Simulation summary

With an optimally tuned hybrid (PBE-based), we obtain for Zn3BeAl8O16 (No. 115) an optimally tuned short-range exact-exchange fraction of 35.2 % and a spread of the Wannier function used for tuning of 0.84 Å².
Calculations on FeSn2SbO8 (Immm) with HSE06 hybrid DFT yield a thermal-conductivity-weighted median phonon mean free path at room temperature from HSE06 BTE calculations of 74.0 nm and a fraction of the scattering of heat-carrying phonons arising from four-phonon (4ph) processes in an HSE06 Boltzmann transport calculation at room temperature of 3.1 %.
With r2SCAN meta-GGA, we obtain for LaYSn2O7 (No. 74) a magnetic moment per atom of 0.00 μB per atom.
Calculations on Cu11Zn3GeS15 (No. 8) with r²SCAN, for the best-conducting or the mean polarisation yield a lowest plasmon energy for the most conductive or the average polarisation of 2.06 eV.